Simulation summary

At the r2SCAN+rVV10 level, monoclinic Hf₀.₅Zr₀.₅O₂ (P21/c) alloyed with Ce at 6.25% of the metal sites (clamped to the polar phase's (001) plane at -2% biaxial strain, in its own lowest orientation, one quasi-random Hf15Zr15Ce2O64 cell) (remark: not checked against measurements) shows an average clamped static dielectric constant of 18.5, a static permittivity normal to the film at fixed strain, with its long axis along the film's normal and its twofold axis in the film's plane of 16.1, an average high-frequency dielectric constant ε∞ of 4.89, a smallest principal static relative permittivity, strain-clamped of 15.8, an intermediate principal static κ at fixed strain of 19.3 and a greatest principal value of the static relative permittivity tensor at zero strain change of 20.5.

According to DFT (LDA), monoclinic (P21/c) ZrO2 with Ba on 3.12% of the cation sites and compensating vacancies on 1.56% of the O sites (clamped to the polar phase's (111) plane at +1% biaxial strain, in its own lowest orientation, one quasi-random Zr31BaO63 cell) (remark: not checked against measurements) has an average clamped static dielectric constant of 21.0, a static εzz at fixed strain, z along the film normal, the long axis at about 55° and the twofold axis at about 55° to z, and z within the obtuse angle of 22.3, an average high-frequency dielectric constant ε∞ of 5.47, a smallest principal static relative permittivity, strain-clamped of 18.9, an intermediate principal static κ at fixed strain of 21.3 and a greatest principal value of the static relative permittivity tensor at zero strain change of 22.8.

At the DFT (LDA) level, MgO:Be (rock salt, 1 Be_Mg in 16 f.u.) ((001) film at 0% biaxial strain, space group R3m, pseudocubic axes a ≤ b, single domain at 0 K and fixed strain) (remark: the same calculation in r2SCAN+rVV10 missed its lab check; r2SCAN+rVV10 misses the rise in permittivity seen in real (Be,Mg)O films) shows a Tr(ε_static)/3 of 9.96, a zero-frequency dielectric constant for E ⊥ film plane of 9.96, a static relative permittivity along the a axis of 9.96, an εb(0) of 9.96 and a total (ionic + electronic) dielectric constant in the c direction of 9.96.

At the DFT (r2SCAN) level, monoclinic (P21/c) HfO₂ with La on 6.25% of cation sites and F on 3.12% of anion sites (stress-free, one quasi-random Hf30La2O62F2 cell) shows an average clamped static dielectric constant of 18.7, a smallest principal static relative permittivity, strain-clamped of 15.6, an intermediate principal static κ at fixed strain of 19.2 and a greatest principal value of the static relative permittivity tensor at zero strain change of 21.2.

According to r2SCAN+rVV10 with PBEsol's Born charges and ε∞, a (001) superlattice of perovskite SrTiO3 and SrSnO3 (1 and 1 cation planes in turn, stress-free, space group P1, pseudocubic axes a ≤ b, single domain at 0 K and fixed strain) (remark: this method missed its lab check; functionals disagree on how polar it is; the cell is polar, so this may be a frozen ferroelectric's response; its symmetry isn't settled; omits the quantum motion that keeps real SrTiO3 non-polar) has a Tr(ε_static)/3 of 70.1, a static dielectric constant perpendicular to the layers of 26.8, a static relative permittivity along the a axis of 83.9, an εb(0) of 99.5 and a total (ionic + electronic) dielectric constant in the c direction of 26.8.

At the r2SCAN+rVV10 with PBEsol's Born charges and ε∞ level, Dy-doped anatase TiO₂ with 1 Dy on the Ti sublattice and 1 H at interstitial sites per 8 f.u. (lowest arrangement found, stress-free, space group P1, the ideal anatase cell's axes a ≤ b, single domain at 0 K and fixed strain) (remark: this method missed its lab check; functionals disagree over twofold along one direction; the cell is polar, so this may be a frozen ferroelectric's response) shows a Tr(ε_static)/3 of 50.0, a static relative permittivity along the a axis of 40.1, an εb(0) of 85.8 and a total (ionic + electronic) dielectric constant in the c direction of 24.2.

According to DFT (LDA), perovskite LaLuO3 ((001) film at +2% biaxial strain, space group P21/m, pseudocubic axes a ≤ b, single domain at 0 K and fixed strain) (remark: not checked against measurements) has a Tr(ε_static)/3 of 32.3, a zero-frequency dielectric constant for E ⊥ film plane of 24.9, a static relative permittivity along the a axis of 33.1, an εb(0) of 39.0 and a total (ionic + electronic) dielectric constant in the c direction of 24.9.

According to r2SCAN+rVV10, ZrO₂ (polar orthorhombic Pca2₁) doped with Mg on 6.25% of the cation sublattice and charge-balanced by vacancies on 3.12% of O sites (stress-free, one quasi-random Zr30Mg2O62 cell) (remark: linear only in small fields) has an average clamped static dielectric constant of 28.6, a low-frequency dielectric constant along [100], the long axis, at constant strain of 20.6, an εb at fixed strain (static) of 26.4 and a static dielectric tensor component ε33 at fixed strain, with 3 along the polar axis c of 38.9.

According to DFT (r2SCAN), monoclinic (P21/c) HfO2 with Ce on 12.5% of the cation sites, with the dopants clustered on neighbouring sites (stress-free, Hf28Ce4O64 cell) has an average clamped static dielectric constant of 19.9, a smallest principal static relative permittivity, strain-clamped of 16.9, an intermediate principal static κ at fixed strain of 20.2 and a greatest principal value of the static relative permittivity tensor at zero strain change of 22.7.

At the DFT-PBEsol level, a perovskite cell of 8 BaTiO₃ units with 4 of its titanium atoms replaced by hafnium (one quasi-random cell, stress-free, space group Cc, pseudocubic axes a ≤ b ≤ c, single domain at 0 K and fixed strain) (remark: the same calculation in r2SCAN+rVV10 missed its lab check; the cell is polar, so this may be a frozen ferroelectric's response) shows a Tr(ε_static)/3 of 61.5, a static relative permittivity along the a axis of 58.0, an εb(0) of 63.3 and a total (ionic + electronic) dielectric constant in the c direction of 63.3.

According to DFT (LDA), perovskite SrTiO3 with 1 Y for Ti and 1 F for O in 4 formula units (lowest arrangement found, stress-free, space group P1, pseudocubic axes a ≤ b ≤ c, single domain at 0 K and fixed strain) (remark: the same calculation in r2SCAN+rVV10 missed its lab check; the cell is polar, so this may be a frozen ferroelectric's response; omits the quantum motion that keeps real SrTiO3 non-polar) has a Tr(ε_static)/3 of 55.0, a static relative permittivity along the a axis of 93.9, an εb(0) of 40.4 and a total (ionic + electronic) dielectric constant in the c direction of 30.6.

At the r2SCAN+rVV10 level, polar orthorhombic (Pca21) HfO2 with Zr on 25% of the cation sites (stress-free, one quasi-random Hf24Zr8O64 cell) shows an average clamped static dielectric constant of 21.9, a low-frequency dielectric constant along [100], the long axis, at constant strain of 19.4, an εb at fixed strain (static) of 23.8 and a static dielectric tensor component ε33 at fixed strain, with 3 along the polar axis c of 22.5.